Calculations on hydrogen interstitial (H_i) in amorphous In-Ta oxide with In:Ta = 5:1 (average of 4 sites, each coordinated by 2 In) with HSE06 (remark: a learned potential made the glass; probably too shallow; leaves out levels buried in the valence band) yield an ε<sub>occ</sub>(H) − E<sub>CBM</sub>, q = -1 of -2.27 eV.